Calculated properties

DFT (PBEsol) run on Y6Sc6In3SiN14 in Cm finished: a = 5.825 Å, unit-cell parameter b = 10.09 Å, c = 13.64 Å
r2SCAN meta-GGA run on Na2MoO4 in I41/amd, V substituting for Mo, 1 in 4 finished: a = 6.390 Å, c = 9.014 Å, mean distance between the dopant and its 4 nearest neighbours = 1.720 Å, ΔV_atom/V_atom = -0.818 %
DFT (PBEsol) run on ordered Zn0.5Hg0.5S0.5Se0.5 in #160, substitutional silver on the zinc site, 14.3% Ag-doped finished: a = 4.081 Å, c = 20.01 Å, mean distance between the dopant and its 4 nearest neighbours = 2.545 Å, ΔV_atom/V_atom = 0.717 %
DFT (PBE) run on InGaAlAs3 in P3m1 finished: a = 4.165 Å, c = 10.22 Å, volumetric mass density = 4.719 g/cc, mean nearest-neighbour distance = 2.511 Å, smallest interatomic separation = 2.481 Å
DFT (PBEsol) run on Sn2Ge4Se3Te3 in #8, substitutional antimony on the tellurium site (site 2 of 2), 11.1% Sb-doped finished: a = 7.116 Å, unit-cell parameter b = 12.38 Å, c = 7.379 Å, mean distance between the dopant and its 6 nearest neighbours = 2.944 Å, ΔV_atom/V_atom = -0.656 %
DFT (PBEsol) run on Pd2Pt in #164, substitutional cobalt on the platinum site, 1/9 substitution finished: a = 2.739 Å, c = 6.710 Å, mean distance between the dopant and its 12 nearest neighbours = 2.709 Å, ΔV_atom/V_atom = -0.850 %
DFT-LDA run on cubic cadmium sulfide in #216 finished: a = 5.773 Å, volumetric mass density = 4.988 g/cc, mean nearest-neighbour distance = 2.500 Å, average distance d_avg from S to the 4 nearest atoms = 2.500 Å [expt.: a = 5.82 Å (zincblende, 300 K), density = 4.82 g/cm³ (cubic)]
r2SCAN meta-GGA run on K2S in Fm-3m, P substituting for S, 1 in 8 finished: a = 7.452 Å, mean distance between the dopant and its 8 nearest neighbours = 3.295 Å, ΔV_atom/V_atom = 1.766 %
DFT (PBE) run on BaTiO3 (barium titanate) in #6 finished: a = 3.996 Å, unit-cell parameter b = 3.996 Å, c = 4.227 Å
PBE+D3(BJ) run on CuSnO2 in #99, substitutional aluminum on the copper site, 1/8 substitution finished: a = 3.832 Å, c = 4.257 Å, mean distance between the dopant and its 4 nearest neighbours = 1.839 Å, ΔV_atom/V_atom = 2.172 %
r2SCAN meta-GGA run on VNbTaN3 in #146, substitutional bismuth on the tantalum site, 1/4 substitution finished: a = 5.049 Å, c = 8.587 Å, mean distance between the dopant and its 6 nearest neighbours = 2.394 Å, ΔV_atom/V_atom = 3.822 %
DFT (PBEsol) run on Bi3SbSe3Te3, ultrathin sheet finished: a = 4.193 Å, unit-cell parameter b = 7.267 Å, thickness between the outermost atoms = 7.439 Å
DFT (PBE) run on ordered TiTa0.5Nb0.5Si2 in #25 finished: a = 3.570 Å, unit-cell parameter b = 7.549 Å, c = 4.540 Å, volumetric mass density = 6.541 g/cc, mean nearest-neighbour distance = 2.585 Å, average distance d_avg from Nb to the 12 nearest atoms = 2.815 Å
DFT (PBEsol) run on PdNi in #99 finished: a = 2.662 Å, c = 10.65 Å
DFT (PBEsol) run on L12 lanthanum tristannide finished: a = 4.731 Å, volumetric mass density = 7.761 g/cc, mean nearest-neighbour distance = 3.346 Å, smallest interatomic separation = 3.346 Å [expt.: a = 4.77 Å (L1_2)]
PBE+D3(BJ) run on PtHfSSe3 in #8 finished: a = 11.93 Å, unit-cell parameter b = 3.684 Å, c = 6.042 Å, volumetric mass density = 8.175 g/cc, mean nearest-neighbour distance = 2.513 Å, angle between the a and c axes of the conventional cell = 100.7 °